HSE06 on r²SCAN geometries gives an O atom (bonded to 1 In and 3 Zn; 2.81 Å from the defect) at an O vacancy with one H 2.6 Å away (charge -1; as H on metal; the missing O was bonded to 1 Ga and 3 Zn; the metals nearest to the vacant site are Ga at 1.5 Å, Zn at 1.7 Å, Zn at 1.8 Å, Zn at 3.0 Å and Ga at 3.3 Å) in amorphous In-Ga-Zn-O (In:Ga:Zn = 1:3:2) (remark: such values missed their lab check; a learned potential made the glass; metals trap two of the electrons, and in HSE06 such forms are almost never as stable as charge +1) a quadrupole coupling C_Q of ¹⁷O of 3.14 MHz.
HSE06 ΔSCF on r²SCAN+rVV10 geometries predicts that an N atom (in C12H29N3Ta; bonded to 2 C and Ta; one of 2 alike) of the adsorbed product of the step O-H* + Ta(NtBu)(NEt2)3 → O-Ta(NtBu)(NEt2)2* + HNEt2 on amorphous HfO2 surface with OH at an areal density of 6.7 nm⁻² (at a coverage of 0.84/nm²) (remark: its lab check passed, but had no case like this; one small patch, and a learned potential made the glass; the product may have lower forms) has a core-level N 1s binding energy (from the vacuum level of the adsorbate-free surface, calibrated to one measured line) of 401.84 eV.
r²SCAN with HSE06 band edges + a hydrogenic model with r²SCAN's band mass gives interstitial Au in hexagonal indium nitride (μ_Au − μ_Au(elemental) = -0.94 eV) (remark: an unsure finite-size correction; a lower state may be missing; not checked against measurements) a formation energy with Fermi level at valence band top (charge 0) of 4.17 eV.
DFT (r2SCAN) predicts that the Ga_As substitutional defect near the HfO2/GaAs(110) interface (GaAs side of interface 1 (upper (110) face, against HfO2), 3.1 Å deep, coordinated by 4 Ga) (remark: one site in one model; includes a wider rearrangement of the stack; not converged with the cell's size; the same calculation in HSE06 missed its lab check) has an effective correlation energy U (charge +1) of 0.28 eV.
r²SCAN (VASP) gives oxygen substituting for silicon at a (0001) quadruple Shockley-type stacking fault, (4,4) in Zhdanov notation, in SiC (silicon carbide) (space group P63mc) (4H, Zhdanov sequence towards the Si face, q = 0) a relaxation volume (far from the fault) of -0.1 Å³.
DFT (r2SCAN) predicts that C_i diffusion in TiB2 (titanium diboride) (space group P6/mmm) (highest saddle point for 3D diffusion, C coordinated by 2 B, host B displaced from lattice sites) has a vibrational energy ħω of C in the fixed host (lower of two modes across the path) of 52 meV and a vibrational energy ħω of C in the fixed host (higher of two modes across the path) of 144 meV.
DFT (r2SCAN) gives ZrAl3 (zirconium trialuminide) (space group I4/mmm) (DO₂₃, stretched along [110] with transverse and shear stresses relaxed) a shortest Zr-Al distance (among the unstrained crystal's neighbours, at the highest stress) of 2.79 Å, a longest Zr-Al distance (among the unstrained crystal's neighbours, at the highest stress) of 3.33 Å, a shortest Al-Al distance (among the unstrained crystal's neighbours, at the highest stress) of 2.79 Å and a longest Al-Al distance (among the unstrained crystal's neighbours, at the highest stress) of 3.32 Å.
DFT (r2SCAN) predicts that an ordinary near-interfacial Si–Si bond in a SiO2-on-Si0.5Ge0.5(001) stack (Si0.5Ge0.5 strained to a∥ = a_Si) (1.6 Å into the Si0.5Ge0.5 from interface 1, total charge 0, reaction: Si-Si + NH3 → Si-NH2 + H-Si) (remark: one path at one site in one model; an end point may not be fully relaxed; not checked against measurements) has a reverse barrier of 1.72 eV.
ωB97M-V/SMD//B3LYP-D4 with no outer waters gives the aqueous conversion of [Hf(C3H4O3)(H2O)6]²⁺ (dodecahedral, singlet, ligand bound by 1 alcohol O and 1 carboxyl O) to [Hf(C3H5O3)(OH)(H2O)5]²⁺ (dodecahedral, singlet, ligand bound by 1 alcohol OH and 1 carboxyl O, protonated at coordinated alcohol O) (balanced by liquid water; ligand, in any protonation state: L-lactate) (remark: not checked against measurements) a standard Gibbs energy change at 25 °C of 4.9 kJ/mol.
PBEsol on r²SCAN geometries gives a Fe-on-Ta substitution in Ta2C (tantalum hemicarbide) (space group P-3m1) (remark: not checked against measurements) a solution energy (against bulk Fe and bulk Ta) of 2.25 eV.
hybrid DFT (HSE06) gives Pd on Zr's site in monoclinic ZrO2 (space group P21/c) (charge -1, spin 1/2, about C1 symmetry, nucleus: O with 1 Pd at 1.97 Å and 2 Zr at 2.03 to 2.13 Å, 1.97 Å from the atom with the most spin) a net p spin on the atom (in its PAW sphere) of 0.013 electrons.
DD-PBE0 on HSE06 geometries predicts that a F-on-O substitution adjacent to a Hf-on-Y substitution in cubic yttrium oxide (charge -2, spin 1, on the Y site with 6 O at a mean 2.28 Å, about C1 symmetry, nucleus: Y with 6 O at 2.23 to 2.39 Å, 3.8 Å from the atom with the most spin) has a net spin on the atom (in its Voronoi cell) of 0.140 electrons.
LAK on r²SCAN geometries predicts that an O atom (bonded to 2 Ga and 1 Zn; 2.76 Å from the defect) at an O vacancy with one H 2.8 Å away (charge -1; as H on metal; the missing O was bonded to 2 Ga and 1 Zn; the metals nearest to the vacant site are Ga at 1.5 Å, Zn at 1.9 Å, Ga at 2.1 Å, Zn at 3.3 Å and Ga at 3.4 Å) in gallium zinc oxide (amorphous, 1 Ga per 1 Zn) (remark: such values missed their lab check; a learned potential made the glass; metals trap two of the electrons) has a quadrupole coupling C_Q of ¹⁷O of 4.72 MHz.
DD-PBE0 on HSE06 geometries predicts that a Cu-on-B substitution in c-boron nitride (charge -1, spin 1/2, about Cs symmetry, nucleus: B with 4 N at 1.51 to 1.59 Å, 2.57 Å from the atom with the most spin, mean of 2 alike) has an isotropic ¹¹B hyperfine coupling a of -2.43 MHz, an axial ¹¹B hyperfine coupling b (A∥ = a + 2b) of 1.01 MHz, a quadrupole coupling eQVzz/h of ¹¹B of -0.57 MHz and a net spin on the atom (in its Voronoi cell) of 0.002 electrons.
HSE06 (relaxed in HSE06) predicts that O_i defect in amorphous In-Ga-Zn oxide, cation ratio In:Ga:Zn = 2:3:1 (averaged across sites) (remark: a learned potential made the glass; not checked against measurements; it may sooner change its charge at some sites; a lower hop is often missed) has a lowest single-hop barrier (charge -2, the spare oxide ion moves on) of 0.85 eV.
transition-state theory on r²SCAN+rVV10 predicts that the reaction SbH3(g) → SbH2* + H* (dissociative adsorption) at the two atoms of one dimer (bare Ge and bare Ge) on clean Ge(001)-(2×1) (cell cross-section 2.56 nm² parallel to the surface) (remark: this method missed its lab check on barriers; a barrierless path may exist) has a log10 of the rate of crossing the barrier in s⁻¹ (from the gas at 1 Torr, per free site, 300 °C) of 3.8, a log10 of the rate of crossing the barrier in s⁻¹ (from the gas at 1 Torr, per free site, 400 °C) of 3.6, a log10 of the rate of crossing the barrier in s⁻¹ (from the gas at 1 Torr, per free site, 500 °C) of 3.5, a log10 of the rate constant of crossing the barrier in s⁻¹ (from the adsorbed state, 300 °C) of 7.3, a log10 of the rate constant of crossing the barrier in s⁻¹ (from the adsorbed state, 400 °C) of 8.0 and a log10 of the rate constant of crossing the barrier in s⁻¹ (from the adsorbed state, 500 °C) of 8.6.
HISS gives H interstitial defect in amorphous In2O3 (sample #6 (180 atoms), Fermi level at the CBM, relative to ½H2) (remark: a learned potential made the glass; not checked against measurements) a formation energy at the most stable site (charge +1) of -1.48 eV.
PBEsol on HSE06 geometries predicts that Sc on Ga's site next to interstitial F in wurtzite GaN (space group P63mc) (charge 0, spin 1/2, about Cs symmetry, nucleus: N with 3 Ga at 1.89 to 1.95 Å and 1 F at 2.17 Å, with the most spin) (remark: this charge is never the stable one) has an isotropic ¹⁴N hyperfine coupling a of 24.5 MHz, an axial ¹⁴N hyperfine coupling b (A∥ = a + 2b) of 33.9 MHz, a quadrupole coupling eQVzz/h of ¹⁴N of 3.19 MHz and a net spin on the atom (in its Voronoi cell) of 0.706 electrons.
DFT (r2SCAN) gives a F-on-P substitution in zinc blende boron phosphide (space group F-43m) (remark: this charge state isn't settled) a Bader charge of the F atom (defect charge +2) of -0.84 e.
PBEsol ΔSCF on HSE06 geometries predicts that an O atom (bonded to 2 Ga at 1.96 to 1.99 Å, 1 In at 2.07 Å and 1 Zn at 2.15 Å; 4.0 Å from the defect's centre; 2.6 Å into the amorphous InGa3Zn2O8 from the interface) at an O vacancy with 2 N in place of 2 O beside it (charge 0; 0.2 Å into the amorphous InGa3Zn2O8 from the interface) in a stack of amorphous HfO2 on amorphous InGa3Zn2O8 (remark: atoms' shifts narrowly missed their lab check; one small model of the interface; includes a wider rearrangement of the stack; atoms move off their sites) has a core-level O 1s binding-energy shift (relative to the same atom without the defect) of 0.71 eV, an initial-state part of the O 1s shift (relative to the same atom without the defect) of 0.90 eV and a final-state (screening) part of the O 1s shift (relative to the same atom without the defect) of -0.19 eV.
DFT (r2SCAN) predicts that interstitially incorporated H in amorphous In–Ga–Sn–Zn–O (atomic ratio In:Ga:Sn:Zn = 2:1:1:2) (Fermi energy at EC, chemical potential set by ½H2) (remark: a learned potential made the glass; not checked against measurements) has a standard deviation over samples of the formation energy at the most stable site (charge +1) of 0.19 eV and a standard deviation over samples of the formation energy at the most stable site (charge -1, counting only the hydride at -1) of 0.30 eV.
PBEsol + Landauer transport gives the Ag-decorated (11-21)[1-100] symmetric tilt grain boundary in hcp Ru (Ru-site substitution, solute areal density 1.19 nm⁻²) (remark: the same calculation in r2SCAN missed its lab check on pure metals' clean boundaries; may not be converged) a specific resistance added to the clean boundary's of 0.080 fΩ m², a specific resistance of 0.478 fΩ m², a mean electron reflection probability of 42.7 % and a Landauer conductance per area of 0.8939 ×10¹⁵ S/m².
r²SCAN+rVV10 predicts that (Sc, H)-codoped Pbcn Hf0.5Zr0.5O2 with 3.12% of the cations replaced by Sc and 1.56% of the anions by H (zero stress, one Zr16Hf15ScO63H special quasirandom structure (SQS)) has an effective coordination number of Sc of 5.9, a mean bond length of Sc of 2.100 Å, an effective coordination number of Hf of 5.8, a mean bond length of Hf of 2.080 Å, an effective coordination number of Zr of 5.8 and a mean bond length of Zr of 2.094 Å.
a mean-field microkinetic model on RPBE//rev-vdW-DF2 (worse than guessing on published processes) gives thermal ALD of Ni on Ni(111) from Ni(CO)4, then HCOOH (doses: 10 Pa for 2 s then 100 Pa for 10 s, with 5 s purges) (remark: this model missed its lab check; the model has no sink for the precursor's carbon, so any that stays limits growth; unlimited, CVD-like growth from an endless supply of gas) a net Ni growth per cycle (100 °C) of 740 atoms/nm², a net Ni growth per cycle (300 °C) of 170000 atoms/nm² and a net Ni growth per cycle (400 °C) of 160000 atoms/nm².
r²SCAN+rVV10 predicts that the band of the W-F stretch of F bonded to W (the higher in wavenumber of 2 such; one mode per cell) at the reacting site after the step O-H* + O-WF5* → (O)2WF4* + HF (earlier: WF6 binds at O-H and loses F as HF) on a-InGaZnO4 with 6.9 surface OH sites per nm² (cell covering 1.2 square nanometres) (remark: not checked against measurements; one small patch, and a learned potential made the glass; the product may have lower forms) has an infrared intensity (per cell, field normal to the surface) of 120 km/mol.
RPBE gives a 4-atom Re cluster on bare TaC(100) (unreacted with the surface) (remark: the same calculation in r2SCAN+rVV10 missed its lab check) an energy of the heaped or upright form less the flat-lying form of 2.96 eV.
LAK on r²SCAN geometries gives an In atom (with a share of the trapped electrons; neighbours O at 2.07, 2.24, 2.25 and 2.36 Å; nearest metal Zn at 2.56 Å; 3.49 Å from the defect) at interstitial H (charge -1; as a hydroxyl; nearest metals Zn at 2.6 Å, In at 2.9 Å, In at 2.9 Å, Ga at 3.0 Å and In at 3.1 Å) in amorphous In-Ga-Zn oxide (In:Ga:Zn = 3:1:1) (remark: such values missed their lab check, which had only other elements; a learned potential made the glass; it may ionize in a larger cell; metals trap two of the electrons, and in HSE06 such forms are almost never as stable as charge +1) a quadrupole coupling C_Q of ¹¹⁵In of -409 MHz and a field-gradient asymmetry η of 0.45.
optB88-vdW//rev-vdW-DF2 gives PtF3 adsorbed on Si-terminated PtSi(011) (axes b < a < c) carrying 12.7 preadsorbed Pt per nm² (1.58 nm² of surface per periodic cell) (remark: the same calculation in rev-vdW-DF2 missed its lab check on clean surfaces; the surface itself rearranges; a bond is so stretched that an adsorbate may be little more than its pieces; the layer rearranges into a lower form than its reference; an adsorbed state may be short-lived; the layer has a lower arrangement that the search missed; the layer is metastable) an adsorption energy (negative if bound) of -4.03 eV.
transition-state theory with Eckart tunneling on PBE0-D3(BJ)//ωB97X-D3(BJ) gives the gas-phase protolysis V(N(CH3)2)4 + N2H4 → V(N(CH3)2)3(NH2NH) + HN(CH3)2 (remark: the same calculation in ωB97M-V missed its lab check on rates; part of the path wasn't followed, so the barrier may be higher) a log10 of the rate constant in cm³ molecule⁻¹ s⁻¹ (100 °C, high-pressure limit) of -23.1, a log10 of the rate constant in cm³ molecule⁻¹ s⁻¹ (200 °C, high-pressure limit) of -21.3, a log10 of the rate constant in cm³ molecule⁻¹ s⁻¹ (300 °C, high-pressure limit) of -20.1 and a log10 of the rate constant in cm³ molecule⁻¹ s⁻¹ (400 °C, high-pressure limit) of -19.2.
r²SCAN+rVV10 gives the band of the skeletal bend at CH bonded to two C and Ru (mixed with the C-C stretch of CH bonded to two C and Ru; the highest in wavenumber of 3 such; one mode per cell) at the reacting site after the step Ru(EtCp)2 → C14H17Ru* + H* (Ru(EtCp)2 dissociates at a C-H bond of an ethyl's CH3) on Ir(111) covered by a quarter monolayer of fcc-hollow O in a (2×2) structure (cell covering 1.0 square nanometres) (remark: not checked against measurements; the product may have lower forms) an infrared intensity (per cell, field normal to the surface) of 0.2 km/mol.
HSE06 on r²SCAN+rVV10 geometries gives the antipolar Pbca phase of Hf0.5Zr0.5O2 with Gd substituted on 12.5% of the cation sites and 3.12% of the O sites vacant for charge compensation (epitaxially strained to the (111) plane of the polar phase at 0% biaxial strain, in its own lowest-energy orientation, single Hf14Zr14Gd4O62 SQS) (remark: not checked against measurements; 4f levels left out) a calculated band gap (counting any defect levels) of 5.30 eV.
DFT (LDA) gives a bilayer of BiTeBr (Te-Bi-Br from the bottom) in AbC CaB stacking (site order: bottom to top, uppercase = anion) (remark: not checked against measurements) an energy relative to AbC AbC stacking of 86.32 meV per unit cell, an interlayer spacing between the facing atomic planes of 3.711 Å and an electrostatic potential step (vacuum above minus below) of -1325.4 mV.